Simulation summary

In3Al2As3Sb2 (R3m) / r²SCAN / ΔE$_{f}$ -0.3 eV atom⁻¹